Simulation summary

Hf2V2C3N [Pmmm] by DFT-PBEsol → formation energy -0.8 eV per atom
TiP2O6F2 [P-3] by DFT (r2SCAN) (remark: doubtful: it includes the strain energy of another functional's geometry) → formation energy -2.8 eV per atom